First-principles data

Crystal  System  Functional  Remark  Quadrupole coupling C_Q of ¹⁷O [MHz]  Field-gradient asymmetry η
glassy InGaZnO4  O atom (bonded to 3 In and 1 Ga; 3.11 Å from the defect) at interstitial H (charge +1; as a hydroxyl; nearest metals In at 2.4 Å, In at 2.6 Å, Ga at 2.9 Å, In at 3.0 Å and Ga at 3.1 Å)  r²SCAN  such values missed their lab check; a learned potential made the glass  1.94  0.45